With DFT-PBE, we obtain for EuPd2Ge2 (space group P4/nmm) a lattice parameter along the a axis of 4.364 Å, a lattice parameter c of 10.28 Å, a mass per unit volume of 8.650 g/cm³, an average nearest-neighbor distance of 2.683 Å, a shortest Eu–neighbor distance in the first coordination shell of 3.313 Å and a largest Eu–ligand distance in the first coordination shell of 3.398 Å.
Calculations on MoWO₅ (space group C2/m, no. 12) (C2/m chemical order, 86% hetero-pairs) with PET-OMat-S (machine-learned potential) yield a transverse acoustic velocity v_T in polycrystalline form of 3.461 km/s and a Debye temperature from elastic constants of 476.9 K.
Calculations on VSnCa₂O₆ (space group P4/mmm, no. 123) with DFT-PBEsol (remark: doubtful) yield a density of states at the Fermi level of 0.376 states/eV per atom and a largest local spin magnetic moment μ_spin of 0.517 μB.
Calculations on Al₂GaAsSb₂ (space group Imm2, no. 44) with HSE06@PBE yield a calculated E_gap of 1.12 eV.
Calculations on hcp elemental lithium (applied [112̄0]–[11̄00] shear of +5.4%) with PET-OMat-S (machine-learned potential) yield a strain energy per atom of 0.311 meV/atom and a stress in shear of 0.152 GPa.
With rev-vdW-DF2, we obtain for WMo3S8 (space group Imm2) (-1% uniaxial strain along [001]) an atomic volume of 17.8 Å³/atom.
Calculations on RhAl3 (space group P4/mmm) with PET-OMat-S (machine-learned potential) yield an atomic volume of 15.3 Å³/atom.
Calculations on TiNbSi₄ (space group C2/m, no. 12) (under biaxial strain of +1.5% in the (001) plane, other dimensions fixed) with DFT (LDA) yield an electronic density of states near the Fermi level (within about 0.4 eV) of 0.412 states/eV per atom, a strain energy per atom of 6.266 meV/atom and a half-trace of the in-plane stress tensor (compression negative) of 4.793 GPa.